Simulation summary

PtCuAl in P-3m1 | vdW-DF2 (remark: doubtful: it includes the strain energy of another functional's geometry) | formation energy -0.5 eV/atom
CoMnVS4 in Cm | optB88-vdW (remark: doubtful: it includes the strain energy of another functional's geometry) | formation energy -0.9 eV/atom
HfZrNbVN4 in P1 | r2SCAN+rVV10 (remark: doubtful: it includes the strain energy of another functional's geometry) | formation energy -1.6 eV/atom
CoAg2Ni6Cu6 in Fmm2 | MACE-MPA-0 (machine-learned potential) | formation energy 0.1 eV/atom